DFT results

| crystal | symmetry | method | result |
|---|---|---|---|
| In4MgSc5 | Pmmm | r2SCAN | Sc 3d orbital occupancy per atom 1.9; EF-referenced center of mass of the occupied Sc 3d partial DOS -1.27 eV; In 5s orbital occupancy per atom 1.2; EF-referenced center of mass of the occupied In 5s partial DOS -5.84 eV; In 5p orbital occupancy per atom 2.5; EF-referenced center of mass of the occupied In 5p partial DOS -2.42 eV |
| Bi2LuNaCs2 | Ibam | r2SCAN+rVV10 shifted to the HSE06 gap | calculated absorption edge offset above Eg 0.72 eV; threshold energy for direct absorption of 10 per micrometer 2.22 eV; limiting efficiency of a 0.5-micrometre-thick solar cell based on the direct absorption spectrum 15.3 % |
| La21V8C12Bi7 | Fm-3m | r2SCAN | size of the spin moment per vanadium atom with spin-orbit interaction included 0.39 μ_B |
| Co4YCaGe4 | P4/mmm | r2SCAN | electric field gradient Vzz at Ca -1.29 ×10²¹ V/m²; asymmetry parameter η of the Ca EFG tensor 0.00; Ca quadrupolar coupling magnitude 1.28 MHz; maximum calcium nuclear quadrupole resonance (NQR) frequency 0.274 MHz; electric field gradient Vzz at Y -2.40 ×10²¹ V/m²; asymmetry parameter η of the Y EFG tensor 0.00 |
| TiV3(PO4)6 | R3 | HSE06 | calculated VBM–CBM gap 2.07 eV |
| Au2GeBi | R-3m | r2SCAN | small-sphere absorption in water over the 400–700 nm range 7.4 μm²/μm³; small-sphere absorption in water over the 700–1350 nm range 1.9 μm²/μm³ |
| GaZn2Y3 | P4/mmm | r2SCAN | plasma energy ħω_p 3.72 eV; root-mean-square Fermi velocity 3.92 ×10⁵ m/s; ρλ 16.1 ×10⁻¹⁶ Ω m²; smallest intraband plasma frequency 3.51 eV; Drude plasma energy (maximum over directions) 3.82 eV; ρλ along the most favorable axis 14.8 ×10⁻¹⁶ Ω m² |
| C14H14Cl2N2O4Pt | C2/c | r2SCAN+rVV10 | electric field gradient Vzz at N -3.61 ×10²¹ V/m²; asymmetry parameter η of the N EFG tensor 0.19; N quadrupolar coupling magnitude 1.78 MHz; maximum nitrogen nuclear quadrupole resonance (NQR) frequency 1.42 MHz; electric field gradient Vzz at Cl 20.0 ×10²¹ V/m²; asymmetry parameter η of the Cl EFG tensor 0.11 |